Calculated properties

[LDA (SIESTA, unrelaxed, basis: double-ζ polarised)] vacancy-containing Ru (11-23) grain boundary (large-volume Ru site vacant): specific resistance = 0.6593 fΩ m²
[LDA (SIESTA, on a learned potential's structure, single-ζ)] Σ5(310) molybdenum grain boundary with sulfur occupying interstitial position 1: specific resistance = 1.189 fΩ m²